Calculated properties

Compound	Symmetry	Functional	Result	lab value
NaB2F7	C2/c	r2SCAN	high-frequency dielectric constant 1.65	-
K2SiO3	Cmcm, No. 63	r2SCAN	high-frequency dielectric constant 2.39	-
LiNaSO4	I-4, No. 82	r2SCAN	high-frequency dielectric constant 2.07; wavenumber of the softest optical phonon 108 1/cm; maximum zone-center phonon frequency with LO-TO splitting 1200 1/cm; inverse effective dielectric constant (1/ε_∞ − 1/ε_0) 0.256	-
W2ScLuN6	Cm, No. 8	r2SCAN	high-frequency dielectric constant 11.52	-
HfNaF5	Pnma, No. 62	r2SCAN	high-frequency dielectric constant 2.06; frequency of the softest optical mode at the Brillouin-zone center 20 1/cm; maximum zone-center phonon frequency with LO-TO splitting 619 1/cm	-
Ti2ScNaN4	R-3m, No. 166	r2SCAN	high-frequency dielectric constant 9.32; frequency of the softest optical mode at the Brillouin-zone center 99 1/cm; maximum zone-center phonon frequency with LO-TO splitting 704 1/cm; lowest polar phonon frequency 139 1/cm; birefringence in the static limit 5.15	-
LaBN2	Cmc21, No. 36	r2SCAN	high-frequency dielectric constant 6.20; frequency of the softest optical mode at the Brillouin-zone center 41 1/cm; maximum zone-center phonon frequency with LO-TO splitting 1318 1/cm	-
MgSO4	Cmcm, No. 63	r2SCAN	high-frequency dielectric constant 2.51; wavenumber of the softest optical phonon 155 1/cm; maximum zone-center phonon frequency with LO-TO splitting 1301 1/cm; inverse effective dielectric constant (1/ε_∞ − 1/ε_0) 0.243	-
MgSi2O5	P2/c, No. 13	r2SCAN	high-frequency dielectric constant 2.22; frequency of the softest optical mode at the Brillouin-zone center 7 1/cm; maximum zone-center phonon frequency with LO-TO splitting 1280 1/cm	-
KSb3O5	P21/c, No. 14	r2SCAN	high-frequency dielectric constant 3.89; frequency of the softest optical mode at the Brillouin-zone center 35 1/cm; maximum zone-center phonon frequency with LO-TO splitting 731 1/cm; mean polar phonon frequency 114 1/cm	-
beta-V2O5	-	r2SCAN	high-frequency dielectric constant 5.83; wavenumber of the softest optical phonon 89 1/cm; maximum zone-center phonon frequency with LO-TO splitting 1123 1/cm; refractive index for light polarised along the slowest principal axis 2.67; largest principal value of Z*(V) 7.28 e	V2O5 (Pmmn): electronic permittivity 4
TiRuTe	F-43m	PBEsol	high-frequency dielectric constant 19.05; frequency of the softest optical mode at the Brillouin-zone center 209 1/cm; maximum zone-center phonon frequency with LO-TO splitting 301 1/cm; average Born effective charge of Ru -6.51 e; refractive index for light polarised along the slowest principal axis 4.36	-
HgBiKSe3	Cmcm, No. 63	r2SCAN	high-frequency dielectric constant 8.83	-
Cs2GeF6	Fm-3m, No. 225	HSE06	high-frequency dielectric constant 1.93; frequency of the softest optical mode at the Brillouin-zone center 55 1/cm; maximum zone-center phonon frequency with LO-TO splitting 621 1/cm	-
BaTa2O6	P4/mmm	r2SCAN	high-frequency dielectric constant 4.92; frequency of the softest optical mode at the Brillouin-zone center 34 1/cm; maximum zone-center phonon frequency with LO-TO splitting 997 1/cm; mean polar phonon frequency 39 1/cm	-
BiNaO2	C2/c, No. 15	r2SCAN	high-frequency dielectric constant 4.76; wavenumber of the softest optical phonon 75 1/cm; maximum zone-center phonon frequency with LO-TO splitting 590 1/cm; frequency ω for in-phase motion of sodium and its periodic copies 177 1/cm	-